Within DFT (r2SCAN), CaSc₄O₆ (space group Cmcm, orthorhombic) is found to have a ΔH_f of -3.47 eV/atom.
Within r²SCAN+rVV10, MgGa₂Sb₂Te (space group Imm2, orthorhombic) is found to have a ΔH_f of -0.39 eV/atom.
Within DFT (r2SCAN), Zr11N12 (space group R-3m) is found to have a ΔH_f of -1.86 eV/atom.
LiSr₂Mg₂AlN₄ (space group P1, triclinic) was studied in DFT (r2SCAN), where its ΔH_f equals -0.97 eV/atom.
Within DFT (r2SCAN), KGaMo₃O₈ (space group P6₃mc, hexagonal) is found to have a ΔH_f of -1.97 eV/atom.
HfPd₂Hg₂ (space group P4/nmm, tetragonal) was studied in r²SCAN+rVV10, where its ΔH_f equals -0.49 eV/atom.
Ti₄C₃N (space group R-3m, rhombohedral) was studied in DFT (r2SCAN), where its ΔH_f equals -1.25 eV/atom.
Within DFT (r2SCAN), Cu₆PtO₈ (space group P2/m, monoclinic) is found to have a ΔH_f of -0.68 eV/atom.
Within DFT (r2SCAN), Ba₂Nb₅HO₉ (space group P4/mmm, tetragonal) is found to have a ΔH_f of -2.67 eV/atom.
Cu₂Mn₃(AsO₄)₃ (space group C2/c, monoclinic) was studied in r²SCAN+U, where its ΔH_f equals -1.59 eV/atom.
Within r²SCAN+rVV10, NbIn32Sn16Te15 (space group P2) is found to have a ΔH_f of -0.12 eV/atom.
Within DFT (r2SCAN), beta-TeO2 (space group Pbca) is found to have a ΔH_f of -1.02 eV/atom. In experiments on TeO2 (Pbca), the formation enthalpy is -1.11 eV/atom (tellurite).